Simulation summary

DFT (r2SCAN) run on HgCd5O6 in C2/m finished: shortest Cd–O bond length = 2.30 Å, shortest Hg–O bond length = 2.41 Å